Calculated properties

DFT (LDA) predicts that Zn substituting for Al in AuAl (Pnma) (6.25% Zn) has an average DOS within approximately ±0.4 eV of the Fermi level of 0.238 states/eV per atom.
DFT-r2SCAN gives the Cu<sub>Ru</sub> defect in CaRu<sub>2</sub>BGe<sub>2</sub> (P4/mmm) (1 in 8) an average DOS within approximately ±0.4 eV of the Fermi level of 0.340 states/eV per atom.
vdW-DF3-opt1 predicts that a neutral S-on-Se antisite (site 1 of 4) in NbWS2Se2 (Cm) (24-atom cell) has an average DOS within approximately ±0.4 eV of the Fermi level of 0.458 states/eV per atom.
DFT (LDA) predicts that Co<sub>2</sub>AgAl<sub>3</sub> (P4/mmm) has an average DOS within approximately ±0.4 eV of the Fermi level of 0.481 states/eV per atom.
DFT-HSE06 gives a neutral Pd vacancy in PdTe (R3m) (30-atom cell) an average DOS within approximately ±0.4 eV of the Fermi level of 0.367 states/eV per atom.
DFT-HSE06 gives Ag substituting for Au (6-fold site) in Au3Sb2 (P21/c) (1 in 18) an average DOS within approximately ±0.4 eV of the Fermi level of 0.311 states/eV per atom.
DFT-r2SCAN predicts that the Si<sub>Fe</sub> defect (next to 8 Fe) in D03 Fe<sub>3</sub>Ga (16.7% Si) has an average DOS within approximately ±0.4 eV of the Fermi level of 0.820 states/eV per atom, a spin polarization P close to the Fermi level of -46.20 %, a total magnetic moment per cell of 9.925 μB and a highest spin magnetic moment among all atomic sites of 2.650 μB.
SOGGA predicts that Sn<sub>12</sub>Ge<sub>29</sub>As (Cm) has an average DOS within approximately ±0.4 eV of the Fermi level of 0.145 states/eV per atom.
WC gives the neutral V<sub>Pd</sub> defect in YPdGa<sub>2</sub>Al<sub>4</sub> (P4/mmm) (32-atom cell) an average DOS within approximately ±0.4 eV of the Fermi level of 0.256 states/eV per atom.
r2SCAN+D3(BJ) gives the neutral Se<sub>Ni</sub> defect in RhNi<sub>3</sub>Se<sub>8</sub> (P-3m1) (36-atom cell) an average DOS within approximately ±0.4 eV of the Fermi level of 0.376 states/eV per atom.
DFT-r2SCAN gives CoNiAs (P-62m) an average DOS within approximately ±0.4 eV of the Fermi level of 0.794 states/eV per atom.
DFT-HSE06 predicts that Rh<sub>4</sub>InSn<sub>6</sub> (I-42m) has an average DOS within approximately ±0.4 eV of the Fermi level of 0.301 states/eV per atom.
DFT-PBEsol predicts that Pt6Ga8Si (R-3) has an average DOS within approximately ±0.4 eV of the Fermi level of 0.201 states/eV per atom.
r2SCAN+D3(BJ) gives the P<sub>As</sub> defect (3-fold site) in Te<sub>3</sub>As<sub>4</sub> (R-3m) (1 in 16) (remark: doubtful) an average DOS within approximately ±0.4 eV of the Fermi level of 0.228 states/eV per atom.
optPBE-vdW predicts that Ag substituting for In (next to 12 Cu, 3 Hf and 1 In) in HfCu8In3 (Cm) (1 in 9) has an average DOS within approximately ±0.4 eV of the Fermi level of 0.252 states/eV per atom.
DFT-HSE06 predicts that Zr<sub>3</sub>Ti<sub>3</sub>Sn<sub>2</sub>Si (P-62m) has an average DOS within approximately ±0.4 eV of the Fermi level of 0.321 states/eV per atom, a shear modulus (VRH average) of 72.52 GPa, a VRH-averaged elastic modulus E of 181.8 GPa, a c<sub>11</sub> of 223.2 GPa, a c<sub>12</sub> of 71.25 GPa and a c<sub>13</sub> of 93.92 GPa.